Simulation summary

Compound; Symmetry; Functional; Result
Al6 Cu1 Pt3 Ti2; Cmmm; r2SCAN meta-GGA; energy of formation -0.74 eV/atom
Cs1 Cu1 Se3 U1; Cmcm; r2SCAN meta-GGA; largest spin moment on one atom 2.112 μB